InNb3Ta2 [P4/mmm, no. 123]; DFT (r2SCAN); modulus of the indium nuclear quadrupole coupling e²Qq/h: 71.2 MHz; In NQR frequency ν_NQR (highest line): 11.9 MHz
C15H9BrClN2O3Re [P-1, no. 2]; r2SCAN+rVV10; modulus of the bromine nuclear quadrupole coupling e²Qq/h: 222 MHz; Br NQR frequency ν_NQR (highest line): 111 MHz; electric field gradient Vzz at Cl: 34.5 ×10²¹ V/m²; (Vxx − Vyy)/Vzz at the Cl site: 0.14; modulus of the chlorine nuclear quadrupole coupling e²Qq/h: 68.2 MHz; Cl NQR frequency ν_NQR (highest line): 34.2 MHz
CaZn(SO4)2 [P-3]; DFT (r2SCAN); modulus of the zinc nuclear quadrupole coupling e²Qq/h: 4.01 MHz; Zn NQR frequency ν_NQR (highest line): 1.20 MHz; electric field gradient Vzz at S: -1.51 ×10²¹ V/m²; (Vxx − Vyy)/Vzz at the S site: 0.00; modulus of the sulfur nuclear quadrupole coupling e²Qq/h: 2.53 MHz; S NQR frequency ν_NQR (highest line): 1.27 MHz
VO2(IO3) [Cc]; r2SCAN+rVV10; modulus of the iodine nuclear quadrupole coupling e²Qq/h: 979 MHz; I NQR frequency ν_NQR (highest line): 286 MHz
La3NZn [Pnma, no. 62]; r2SCAN+rVV10; modulus of the nitrogen nuclear quadrupole coupling e²Qq/h: 0.285 MHz; N NQR frequency ν_NQR (highest line): 0.260 MHz
AlF6LiV [P-31c, no. 163]; r2SCAN+U; modulus of the aluminum nuclear quadrupole coupling e²Qq/h: 1.40 MHz; Al NQR frequency ν_NQR (highest line): 0.421 MHz; electric field gradient Vzz at V: 1.31 ×10²¹ V/m²; (Vxx − Vyy)/Vzz at the V site: 0.00; modulus of the vanadium nuclear quadrupole coupling e²Qq/h: 1.65 MHz; V NQR frequency ν_NQR (highest line): 0.354 MHz
F5MoNa2 [C2/c, no. 15]; r2SCAN+U; modulus of the molybdenum nuclear quadrupole coupling e²Qq/h: 5.20 MHz; Mo NQR frequency ν_NQR (highest line): 1.53 MHz
HfSc2Se4 [Cmmm, no. 65]; DFT (r2SCAN); modulus of the hafnium nuclear quadrupole coupling e²Qq/h: 385 MHz; Hf NQR frequency ν_NQR (highest line): 82.4 MHz
Cl9Mn2NiTl3 [P-3m1, no. 164]; r2SCAN+U; modulus of the manganese nuclear quadrupole coupling e²Qq/h: 0.513 MHz; Mn NQR frequency ν_NQR (highest line): 0.154 MHz
Cu3TeS3Cl [R3m]; DFT (r2SCAN); modulus of the chlorine nuclear quadrupole coupling e²Qq/h: 15.7 MHz; Cl NQR frequency ν_NQR (highest line): 7.84 MHz
C5H6Cl3GeN [P21/c, no. 14]; r2SCAN+rVV10; modulus of the germanium nuclear quadrupole coupling e²Qq/h: 50.1 MHz; Ge NQR frequency ν_NQR (highest line): 8.35 MHz
AsCdSbSn [R3m, no. 160]; r2SCAN+rVV10; modulus of the antimony nuclear quadrupole coupling e²Qq/h: 208 MHz; Sb NQR frequency ν_NQR (highest line): 62.4 MHz; electric field gradient Vzz at As: 18.3 ×10²¹ V/m²; (Vxx − Vyy)/Vzz at the As site: 0.00; modulus of the arsenic nuclear quadrupole coupling e²Qq/h: 138 MHz; As NQR frequency ν_NQR (highest line): 69.0 MHz
B2GaMg2Pt5 [P4/mbm, no. 127]; DFT (r2SCAN); modulus of the gallium nuclear quadrupole coupling e²Qq/h: 8.10 MHz; Ga NQR frequency ν_NQR (highest line): 4.05 MHz; electric field gradient Vzz at B: -0.63 ×10²¹ V/m²; (Vxx − Vyy)/Vzz at the B site: 0.24; modulus of the boron nuclear quadrupole coupling e²Qq/h: 0.622 MHz; B NQR frequency ν_NQR (highest line): 0.314 MHz
As3Ba8I4N [R-3m, no. 166]; r2SCAN+rVV10; modulus of the nitrogen nuclear quadrupole coupling e²Qq/h: 0.301 MHz; N NQR frequency ν_NQR (highest line): 0.226 MHz
CsLaTa2O7 [P4/mmm]; DFT (r2SCAN); modulus of the lanthanum nuclear quadrupole coupling e²Qq/h: 16.6 MHz; La NQR frequency ν_NQR (highest line): 3.56 MHz; electric field gradient Vzz at Ta: -13.2 ×10²¹ V/m²; (Vxx − Vyy)/Vzz at the Ta site: 0.00; modulus of the tantalum nuclear quadrupole coupling e²Qq/h: 1013 MHz; Ta NQR frequency ν_NQR (highest line): 217 MHz
InMgSr [P4/nmm, no. 129]; DFT (r2SCAN); modulus of the magnesium nuclear quadrupole coupling e²Qq/h: 0.294 MHz; Mg NQR frequency ν_NQR (highest line): 0.088 MHz; electric field gradient Vzz at In: 1.22 ×10²¹ V/m²; (Vxx − Vyy)/Vzz at the In site: 0.00; modulus of the indium nuclear quadrupole coupling e²Qq/h: 22.7 MHz; In NQR frequency ν_NQR (highest line): 3.79 MHz